DFT results

crystal; functional; remark; relative stability of substitutional Nb (energy above the lowest-energy Nb state there) [eV]; energy of the Nb_Ir–v_Ir pair above the most favourable Nb configuration there [eV]
Nb diffusion along the Σ11 (113)[1-10] symmetric tilt grain boundary in fcc Ir; DFT (PBEsol); the same calculation in r2SCAN missed its lab check; 0.00; 1.46